DFT results

GFN1-xTB (tight binding) predicts that MoS4W (P-3m1, no. 164) (biaxial ε∥ = -3%, (0001) plane) (remark: doubtful: it relaxed to a cell whose proportions differ from the given one's by over 8%) has a strain energy of 21.99 meV per atom and a mean in-plane stress (negative in compression) of -7.159 GPa. PET-OMat-S (machine-learned potential) gives CCrInSc (P-6m2, no. 187) (remark: without LO-TO splitting) a maximum zone-center phonon frequency (no LO-TO splitting) of 588 cm-1.